Calculated properties

Cu5Pd2O8 (space group C2/m, monoclinic) by r2SCAN -> site magnetic moment (max.) 0.66 μ_B, saturation magnetisation μ_0M_s 0.06 T, magnitude of the spin polarization at the Fermi level 94 %, FM stabilisation energy against the most favourable competing order -20.2 meV per magnetic atom